r²SCAN+SOC predicts that Si-site Sn (site 1 of 2) in Hf2MoPtSi2 in Pmc21 (1-in-8 replacement) (remark: doubtful: it includes the strain energy of another functional's geometry) has a substitution energy of 1.6 eV.
HSE06 gives a (001) slab of YRu4Sn6 in I-42m (4.9 Å slab) (remark: doubtful) a density of states within about 0.2 eV of the Fermi level of 0.763 states/eV per atom.
HSE06 gives Cd2SeS in Cmmm a theoretical band gap of 1.9 eV.
r²SCAN+D3(BJ) predicts that Se-site Bi (next to 3 Pt) in Sn4PtS8Se2 in P3m1 (1-in-6 replacement) has a lattice constant a of 3.690 Å, a lattice constant c of 28.96 Å, a mean distance from the doped site to its 3 nearest neighbours of 2.718 Å and a change in volume per atom of 0.152 %.
SOGGA gives La3NiCu3 in C2/m a density of states within about 0.4 eV of the Fermi level of 0.782 states/eV per atom.
PBEsol predicts that a (100) slab of Ba3SiCl2 in Immm (9.4 Å slab) has a surface energy of 0.5 J/m².
HSE06 gives a (110) slab of Au8Ag3Ga2 in Cmmm (7.0 Å slab) a theoretical band gap of 0.0 eV.
PBEsol predicts that a (100) slab of Nb8Pt in I4/mmm (9.7 Å slab) has a surface energy of 3.1 J/m².
MACE-MPA-0 (machine-learned potential) gives a (010) slab of RuCo4Ni in Amm2 (5.0 Å slab) a surface energy of 2.5 J/m².
HSE06+D3(BJ) predicts that S-site As (site 1 of 2) in Zr4S2Se5Te in P3m1 (1-in-6 replacement) has a density of states within about 0.4 eV of the Fermi level of 0.142 states/eV per atom.
r2SCAN predicts that Pd-site Pt (next to 4 Nb and 8 Pd) in ScNbPd6 in P4/mmm (1-in-24 replacement) has a density of states within about 0.4 eV of the Fermi level of 0.393 states/eV per atom.
revTPSS predicts that a (001) slab of TiSiO4 (titanium orthosilicate) in P-421m (11.4 Å slab) has a theoretical smallest direct gap of 1.827 eV.
PBEsol predicts that Si substituting for O in rhombohedral BaTiO3 in R3m (1 in 21) has a theoretical gap between filled and empty levels of 0.547 eV.
r²SCAN+rVV10 predicts that a neutral vacant Y site in YZn6Ga2 in P4/mmm (36-atom supercell, elemental reference states) (remark: doubtful) has a defect formation energy of 3.5 eV.
rev-vdW-DF2 gives As-site Si in InGa3P3As in R3m (1-in-4 replacement) (remark: doubtful: the moment doesn't fit the electron count, so bands are partly filled on this k-mesh) a net spin moment of the cell of 0.559 μB and a largest spin moment on one atom of 0.076 μB.
r2SCAN predicts that a (100) slab of HfCrN in P4/nmm (6.2 Å slab) (remark: doubtful) has a surface energy of 2.6 J/m².